First-principles data

crystal, case, method, remark, result
amorphous In-Ga oxide (In:Ga = 1:5), "O atom (bonded to 3 Ga at 1.87 to 2.00 Å), defect-free, quenched sample 3", HSE06 on r2SCAN geometries, such values missed their lab check; a learned potential made the glass, quadrupole coupling C_Q of ¹⁷O 5.29 MHz
amorphous Ga2O3, "O atom (bonded to 3 Ga at 1.79 to 1.98 Å), quenched structure 6, no defects", DFT (r2SCAN), such values missed their lab check; a learned potential made the glass, quadrupole coupling C_Q of ¹⁷O 5.09 MHz; field-gradient asymmetry η 0.28
a-InZnO (In:Zn = 5:1), "O atom (bonded to 4 In; 3.04 Å from the defect) at an O vacancy (charge +2; the missing O was bonded to 3 In; nearest metals In at 1.9 Å, In at 2.1 Å, In at 3.0 Å, In at 3.6 Å and In at 3.7 Å)", DFT (r2SCAN), "such values missed their lab check; a learned potential made the glass; includes a lasting rearrangement of the glass; the sign means little, as η is near 1", quadrupole coupling C_Q of ¹⁷O -3.12 MHz; field-gradient asymmetry η 0.92
a-InGaO (In:Ga = 1:1), "O atom (bonded to 1 In and 3 Ga at 1.97 to 2.16 Å), quenched structure 5, no defects", DFT (r2SCAN), such values missed their lab check; a learned potential made the glass, quadrupole coupling C_Q of ¹⁷O 1.73 MHz; field-gradient asymmetry η 0.44
a-InZnO (In:Zn = 1:5), "O atom (bonded to 1 In and 3 Zn; 4.00 Å from the defect) at interstitial H (charge -1; as a hydroxyl; nearest metals Zn at 2.3 Å, Zn at 2.5 Å, Zn at 2.5 Å, Zn at 2.5 Å and In at 2.8 Å)", LAK on r2SCAN geometries, "such values missed their lab check; a learned potential made the glass; it may ionize in a larger cell; metals trap two of the electrons, and in HSE06 such forms are almost never as stable as charge +1; includes a lasting rearrangement of the glass", quadrupole coupling C_Q of ¹⁷O -1.72 MHz
a-GaZnO (Ga:Zn = 1:2), "O atom (bonded to 1 Ga and 3 Zn; 3.28 Å from the defect) at an O vacancy (charge +2; the missing O was bonded to 1 Ga and 3 Zn; nearest metals Ga at 2.1 Å, Zn at 2.4 Å, Zn at 2.4 Å, Zn at 2.6 Å and Zn at 3.3 Å)", DFT (r2SCAN), such values missed their lab check; a learned potential made the glass; includes a lasting rearrangement of the glass, quadrupole coupling C_Q of ¹⁷O -2.28 MHz; field-gradient asymmetry η 0.14
amorphous oxide with a metal composition of In:Ga:Zn = 2:3:1, "O atom (bonded to 1 In and 2 Ga; to 2 In and 2 Ga without the defect; 3.85 Å from the defect) at an O vacancy (charge +2; the missing O was bonded to 2 In and 1 Ga; nearest metals In at 2.1 Å, In at 2.4 Å, Ga at 2.8 Å, Ga at 3.1 Å and Zn at 3.3 Å)", HSE06 on r2SCAN geometries, such values missed their lab check; a learned potential made the glass; includes a lasting rearrangement of the glass, quadrupole coupling C_Q of ¹⁷O 5.11 MHz
low-density amorphous InGaZnO4 (5.24 g/cm³), "O atom (bonded to 1 Ga and 2 Zn; 3.41 Å from the defect) at interstitial H (charge +1; as a hydroxyl; nearest metals Zn at 2.4 Å, Zn at 2.4 Å, Zn at 2.7 Å, In at 2.8 Å and Ga at 2.9 Å)", DFT (r2SCAN), "such values missed their lab check; a learned potential made the glass; includes a lasting rearrangement of the glass; the sign means little, as η is near 1", quadrupole coupling C_Q of ¹⁷O -4.04 MHz; field-gradient asymmetry η 0.94
amorphous oxide with a metal composition of In:Ga:Zn = 3:2:1, "O atom (bonded to 3 In and 1 Ga; 3.96 Å from the defect) at an O vacancy holding one H (charge +1; as H on metal; the missing O was bonded to 1 In, 1 Ga and 1 Zn; nearest metals Ga at 1.7 Å, In at 2.0 Å, Zn at 3.2 Å, Ga at 3.2 Å and In at 3.7 Å)", HSE06 on r2SCAN geometries, such values missed their lab check; a learned potential made the glass; includes a lasting rearrangement of the glass, quadrupole coupling C_Q of ¹⁷O 2.21 MHz
a-InZnO (In:Zn = 2:1), "O atom (bonded to 2 In and 1 Zn; to 3 In and 1 Zn without the defect; 2.99 Å from the defect) at interstitial H (charge +1; as a hydroxyl; nearest metals Zn at 2.4 Å, In at 2.6 Å, Zn at 2.8 Å, In at 2.9 Å and In at 2.9 Å)", DFT (r2SCAN), such values missed their lab check; a learned potential made the glass, quadrupole coupling C_Q of ¹⁷O 3.46 MHz; field-gradient asymmetry η 0.43
amorphous Ga-Zn oxide (Ga:Zn = 5:1), "O atom (bonded to 2 Ga and 1 Zn; 3.08 Å from the defect) at interstitial H (charge -1; as H on metal; nearest metals Ga at 1.5 Å, Ga at 2.4 Å, Ga at 2.6 Å, Ga at 3.0 Å and Ga at 3.1 Å)", DFT (r2SCAN), such values missed their lab check; a learned potential made the glass; usually not the lowest form at this charge, quadrupole coupling C_Q of ¹⁷O 5.71 MHz; field-gradient asymmetry η 0.20
a-InGaO (In:Ga = 2:1), "O atom (bonded to 2 In and 1 Ga; 3.13 Å from the defect) at interstitial H (charge -1; as a hydroxyl; nearest metals In at 2.6 Å, In at 2.6 Å, In at 2.6 Å, Ga at 2.8 Å and In at 2.9 Å)", HSE06 on r2SCAN geometries, "such values missed their lab check; a learned potential made the glass; it may ionize in a larger cell; metals trap two of the electrons, and in HSE06 such forms are almost never as stable as charge +1", quadrupole coupling C_Q of ¹⁷O 5.02 MHz
amorphous In-Ga-Zn oxide (In:Ga:Zn = 2:1:3), "O atom (bonded to 3 In and 1 Zn; 3.07 Å from the defect) at an O vacancy (charge +2; the missing O was bonded to 2 In and 2 Zn; nearest metals Zn at 1.8 Å, In at 2.6 Å, Zn at 2.6 Å, In at 2.7 Å and In at 3.4 Å)", DFT (r2SCAN), such values missed their lab check; a learned potential made the glass; includes a lasting rearrangement of the glass, quadrupole coupling C_Q of ¹⁷O -2.61 MHz; field-gradient asymmetry η 0.72
amorphous In-Zn oxide (In:Zn = 1:1), "O atom (bonded to 3 In; 3.16 Å from the defect) at an O vacancy with one H 3.4 Å away (charge -1; as H on metal; the missing O was bonded to 3 In and 1 Zn; the metals nearest to the vacant site are Zn at 1.6 Å, In at 1.9 Å, In at 1.9 Å, In at 2.8 Å and In at 3.4 Å)", DFT (r2SCAN), "such values missed their lab check; a learned potential made the glass; it may ionize in a larger cell; metals trap two of the electrons, and in HSE06 such forms are almost never as stable as charge +1", quadrupole coupling C_Q of ¹⁷O 5.31 MHz; field-gradient asymmetry η 0.18
a-GaZnO (Ga:Zn = 2:1), "O atom (bonded to 2 Ga and 1 Zn; 3.84 Å from the defect) at an O vacancy holding two H (charge +2; as one H on metal and a hydroxyl; the missing O was bonded to 2 Ga and 2 Zn; nearest metals Ga at 1.9 Å, Zn at 1.9 Å, Ga at 2.4 Å, Zn at 2.5 Å and Zn at 3.3 Å)", HSE06 on r2SCAN geometries, "such values missed their lab check; a learned potential made the glass; the sign means little, as η is near 1", quadrupole coupling C_Q of ¹⁷O 4.92 MHz
amorphous Ga-Zn oxide (Ga:Zn = 1:1), "O atom (bonded to 2 Ga and 1 Zn at 1.81 to 1.93 Å), defect-free, quenched sample 6", DFT (r2SCAN), such values missed their lab check; a learned potential made the glass, quadrupole coupling C_Q of ¹⁷O 4.78 MHz; field-gradient asymmetry η 0.68